Computed values

- TiTa2Mo6 (space group P-31m, No. 162): LDA calculated band gap 0.00 eV
- PtV2S6 (space group C2/m, No. 12), sheet, 2L: LDA work function 5.73 eV